{"formula": "ordered GeS0.5Se0.5", "sg": "No. 11", "case": "free-standing 2D crystal, 2 layers thick", "xc": "rev-vdW-DF2", "mean distance to the nearest neighbour [Å]": 2.481, "height between the outermost atoms [Å]": 7.813, "mean spacing of the layers [Å]": 5.257}
{"formula": "(001) Sr2AuC surface", "sg": "No. 63", "case": "film thickness 10.0 Å", "xc": "GGA-PBEsol", "mean distance to the nearest neighbour [Å]": 2.659, "distance between the film's outermost nuclei [Å]": 7.669, "shortest distance between two atoms [Å]": 2.476}
{"formula": "(10-10) wurtzite indium nitride surface", "case": "film thickness 12.4 Å", "xc": "r²SCAN", "mean distance to the nearest neighbour [Å]": 2.114, "distance between the film's outermost nuclei [Å]": 10.25, "shortest distance between two atoms [Å]": 2.044}
{"formula": "Hg", "case": "(101) film, about 12 Å thick, with Cd for the outermost Hg", "xc": "GGA-PBEsol", "mean distance to the nearest neighbour [Å]": 3.067, "height between the outermost atoms [Å]": 9.807, "distance from a replaced site to the nearest atom of the rest of the film [Å]": 3.057}
{"formula": "(100) ordered PbSe0.2Te0.8 surface", "sg": "No. 12", "case": "film thickness 6.6 Å", "xc": "GGA-PBE", "mean distance to the nearest neighbour [Å]": 2.976, "distance between the film's outermost nuclei [Å]": 5.305, "shortest distance between two atoms [Å]": 2.736}
{"formula": "MoSSe", "sg": "No. 164", "case": "free-standing 2D crystal, 4 layers thick", "xc": "PBE+D3(BJ)", "mean distance to the nearest neighbour [Å]": 2.446, "height between the outermost atoms [Å]": 22.02, "mean spacing of the layers [Å]": 6.277}
{"formula": "(001) orthorhombic perovskite scandium aluminate surface", "case": "film thickness 7.5 Å", "xc": "GGA-PBE", "mean distance to the nearest neighbour [Å]": 1.926, "distance between the film's outermost nuclei [Å]": 6.668, "shortest distance between two atoms [Å]": 1.844}
{"formula": "Pt2B", "sg": "P63/mmc", "case": "(10-10) surface, 10.2 Å film", "xc": "GGA-PBE", "mean distance to the nearest neighbour [Å]": 2.151, "distance between the film's outermost nuclei [Å]": 9.433, "shortest distance between two atoms [Å]": 2.090}
{"formula": "(001) orthorhombic dinickel germanide surface", "case": "film thickness 3.6 Å", "xc": "GGA-PBE", "mean distance to the nearest neighbour [Å]": 2.389, "distance between the film's outermost nuclei [Å]": 2.338, "shortest distance between two atoms [Å]": 2.298}
{"formula": "Mg2HgZnSe4", "sg": "Cm", "case": "(010) surface, 10.5 Å film", "xc": "GGA-PBEsol", "mean distance to the nearest neighbour [Å]": 2.489, "distance between the film's outermost nuclei [Å]": 8.907, "shortest distance between two atoms [Å]": 2.371}
{"formula": "(11-20) magnesium tin nitride surface", "sg": "No. 160", "case": "film thickness 8.4 Å", "xc": "DFT-LDA", "mean distance to the nearest neighbour [Å]": 1.997, "distance between the film's outermost nuclei [Å]": 6.883, "shortest distance between two atoms [Å]": 1.921}
{"formula": "IrPtSi2", "sg": "Pmc21", "case": "(010) surface, 12.0 Å film", "xc": "GGA-PBEsol", "mean distance to the nearest neighbour [Å]": 2.385, "distance between the film's outermost nuclei [Å]": 10.81, "shortest distance between two atoms [Å]": 2.341}
{"formula": "LaY3O6", "sg": "P3m1", "case": "(11-20) surface, 5.6 Å film", "xc": "r²SCAN", "mean distance to the nearest neighbour [Å]": 2.192, "distance between the film's outermost nuclei [Å]": 4.435, "shortest distance between two atoms [Å]": 2.044}
{"formula": "SnGeSe4", "sg": "C2/m", "case": "sheet, 2 layers", "xc": "PBE+D3(BJ)", "mean distance to the nearest neighbour [Å]": 2.611, "height between the outermost atoms [Å]": 9.055, "mean spacing of the layers [Å]": 5.919}
{"formula": "TiMoP2", "sg": "Imm2", "case": "(010) surface, 8.3 Å film", "xc": "GGA-PBE", "mean distance to the nearest neighbour [Å]": 2.422, "distance between the film's outermost nuclei [Å]": 6.713, "shortest distance between two atoms [Å]": 2.353}
{"formula": "(001) rock-salt titanium carbide surface", "case": "film thickness 4.3 Å", "xc": "GGA-PBEsol", "mean distance to the nearest neighbour [Å]": 2.093, "distance between the film's outermost nuclei [Å]": 2.164, "shortest distance between two atoms [Å]": 2.093}
{"formula": "(10-10) ε-tantalum nitride surface", "sg": "No. 189", "case": "film thickness 7.6 Å", "xc": "GGA-PBE", "mean distance to the nearest neighbour [Å]": 2.095, "distance between the film's outermost nuclei [Å]": 5.632, "shortest distance between two atoms [Å]": 2.058}
{"formula": "YNi2B2C", "sg": "I4/mmm", "case": "(100) surface, 7.0 Å film", "xc": "GGA-PBEsol", "mean distance to the nearest neighbour [Å]": 1.822, "distance between the film's outermost nuclei [Å]": 5.458, "shortest distance between two atoms [Å]": 1.457}
{"formula": "zirconium germanate", "case": "film, in (001) orientation,, ≈11 Å thick, O → S substitution at the outermost O sites", "xc": "GGA-PBE", "mean distance to the nearest neighbour [Å]": 1.935, "height between the outermost atoms [Å]": 11.22, "distance from a replaced site to the nearest atom of the rest of the film [Å]": 2.199}
{"formula": "(001) TaMoO4 surface", "sg": "No. 14", "case": "film thickness 5.0 Å", "xc": "GGA-PBE", "mean distance to the nearest neighbour [Å]": 1.923, "distance between the film's outermost nuclei [Å]": 4.423, "shortest distance between two atoms [Å]": 1.866}
{"formula": "(010) Ga3AsSb2 surface", "sg": "No. 44", "case": "film thickness 19.0 Å", "xc": "r²SCAN", "mean distance to the nearest neighbour [Å]": 2.523, "distance between the film's outermost nuclei [Å]": 17.42, "shortest distance between two atoms [Å]": 2.428}
{"formula": "(100) Mo3B2 surface", "sg": "No. 127", "case": "film thickness 12.0 Å", "xc": "GGA-PBE", "mean distance to the nearest neighbour [Å]": 2.137, "distance between the film's outermost nuclei [Å]": 10.68, "shortest distance between two atoms [Å]": 1.796}
{"formula": "(110) tetragonal CuZr2 surface", "case": "film thickness 6.8 Å", "xc": "GGA-PBEsol", "mean distance to the nearest neighbour [Å]": 2.722, "distance between the film's outermost nuclei [Å]": 4.384, "shortest distance between two atoms [Å]": 2.708}
{"formula": "cadmium selenide", "case": "film, in (110) orientation,, ≈13 Å thick, Se → S substitution at the outermost Se sites", "xc": "GGA-PBE", "mean distance to the nearest neighbour [Å]": 2.593, "height between the outermost atoms [Å]": 10.98, "distance from a replaced site to the nearest atom of the rest of the film [Å]": 2.517}